Calculated properties

CaZnCoF6 (P-31c) by HSE06 hybrid DFT → magnitude of the largest Co magnetic moment within atomic spheres 2.66 μB
monoclinic Ca2FeSbO6 (P21/m) by HSE06 hybrid DFT → magnitude of the largest Fe magnetic moment within atomic spheres 4.01 μB
monoclinic Zn2NiF6 (C2/m) by HSE06 hybrid DFT → magnitude of the largest Ni magnetic moment within atomic spheres 1.76 μB
triclinic Cs2RbPa3S8 (P1) by HSE06 hybrid DFT → magnitude of the largest Pa magnetic moment within atomic spheres 0.91 μB
monoclinic NaCa2MnBr8 (P2/m) by HSE06 hybrid DFT → magnitude of the largest Mn magnetic moment within atomic spheres 4.01 μB
trigonal TaVBr6 (P-31m) by HSE06 hybrid DFT → magnitude of the largest V magnetic moment within atomic spheres 2.41 μB, magnitude of the largest Ta magnetic moment within atomic spheres 0.47 μB
hexagonal Rb6NbP4 (P63mc) by HSE06 hybrid DFT → magnitude of the largest P magnetic moment within atomic spheres 0.16 μB, magnitude of the largest Nb magnetic moment within atomic spheres 0.11 μB
orthorhombic triuranium octoxide (Ama2) by HSE06 hybrid DFT → magnitude of the largest U magnetic moment within atomic spheres 0.87 μB
triclinic Na4FeAl3O8 (P1) by HSE06 hybrid DFT → magnitude of the largest Fe magnetic moment within atomic spheres 3.82 μB, magnitude of the largest O magnetic moment within atomic spheres 0.16 μB
tetragonal Li2NiSnO4 (I-4m2) by HSE06 hybrid DFT → magnitude of the largest Ni magnetic moment within atomic spheres 1.69 μB
orthorhombic RbAlVF6 (Imma) by HSE06 hybrid DFT → magnitude of the largest V magnetic moment within atomic spheres 2.27 μB
nchwaningite (Mn2SiO3(OH)2·H2O) by HSE06 hybrid DFT → magnitude of the largest Mn magnetic moment within atomic spheres 4.23 μB
monoclinic Li4ZnFeO6 (C2) by HSE06 hybrid DFT → magnitude of the largest Fe magnetic moment within atomic spheres 2.67 μB, magnitude of the largest O magnetic moment within atomic spheres 0.24 μB, magnitude of the largest Zn magnetic moment within atomic spheres 0.17 μB
Cu15Ti2V3S20 (P-42m) by HSE06 hybrid DFT → magnitude of the largest Cu magnetic moment within atomic spheres 0.16 μB, magnitude of the largest S magnetic moment within atomic spheres 0.11 μB
LiPr2IrO6 (P21/c) by HSE06 hybrid DFT (remark: 4f moments left out) → magnitude of the largest Ir magnetic moment within atomic spheres 0.89 μB, magnitude of the largest O magnetic moment within atomic spheres 0.18 μB
triclinic TlCaCo2Br8 (P-1) by HSE06 hybrid DFT → magnitude of the largest Co magnetic moment within atomic spheres 2.63 μB, magnitude of the largest Br magnetic moment within atomic spheres 0.32 μB
monoclinic C5H11MnNO6 (Cc) by HSE06 hybrid DFT → magnitude of the largest Mn magnetic moment within atomic spheres 4.28 μB
monoclinic Zn3Fe2(SeO3)6 (P21/c) by HSE06 hybrid DFT → magnitude of the largest Fe magnetic moment within atomic spheres 4.02 μB, magnitude of the largest O magnetic moment within atomic spheres 0.12 μB
triclinic MnV(PO4)2F2 (P-1) by HSE06 hybrid DFT → magnitude of the largest Mn magnetic moment within atomic spheres 3.33 μB
triclinic Na4Ni5O10 (P-1) by HSE06 hybrid DFT → magnitude of the largest Ni magnetic moment within atomic spheres 1.69 μB, magnitude of the largest O magnetic moment within atomic spheres 0.13 μB
triclinic Re2O4Cl5 (P1) by HSE06 hybrid DFT → magnitude of the largest Re magnetic moment within atomic spheres 0.32 μB
tetragonal Mg30NiFeO32 (P4/mmm) by HSE06 hybrid DFT → magnitude of the largest Fe magnetic moment within atomic spheres 3.43 μB, magnitude of the largest Ni magnetic moment within atomic spheres 1.69 μB
trigonal CrW2O6 (P3) by HSE06 hybrid DFT → magnitude of the largest Cr magnetic moment within atomic spheres 2.55 μB, magnitude of the largest W magnetic moment within atomic spheres 0.91 μB
O3-sodium chromite by HSE06 hybrid DFT → magnitude of the largest Cr magnetic moment within atomic spheres 2.48 μB